Computed values

beta-LiAl (Fd-3m), +1% biaxial strain in the (001) plane
functional: r2SCAN
density of states within about 0.2 eV of the Fermi energy: 0.134 states/eV per atom
direction-averaged Drude plasma frequency: 2.542 eV
intraband plasma frequency ω$_{p}$ (E ∥ ab): 2.695 eV
Drude plasma frequency for light polarized along c: 2.207 eV
directionally averaged resistivity–mean free path product: 45.14 10⁻¹⁶ Ω m²
basal-plane resistivity scaling figure of merit (ρ$_{0λ}$): 40.45 10⁻¹⁶ Ω m²

Ru$_{5}$Ir (No. 187)
functional: r2SCAN
ρ$_{0λ}$ along c: 5.004 10⁻¹⁶ Ω m²

B2NP (Cm), +1.5% uniaxial strain along [010]
functional: GFN1-xTB (tight binding)
strain energy E$_{s}$: 3.276 meV/atom
uniaxial stress σ (positive in tension): 7.341 GPa

hexagonal WC (P-6m2), -1.2% uniaxial strain along [0001]
functional: r2SCAN
e-ph resistivity at 300 K (I ∥ ab): 11.31 uOhm cm
c-axis electron-phonon resistivity at 300 K: 14.11 uOhm cm
dimensionless electron–phonon coupling λ$_{el}$-ph: 0.156
electron mean free path λ (300 K): 24.80 nm
lab value: unstrained WC (P-6m2): resistivity 19 μΩ cm; unstrained WC (hexagonal, P-6m2): resistivity 20 μΩ cm (293 K)